Computed values

Ir7Sn (Fm-3m) by PET-MAD-S 1.6 (machine-learned potential) => lowest Γ-point phonon frequency excluding acoustic modes (imaginary reported as negative) 80.17 1/cm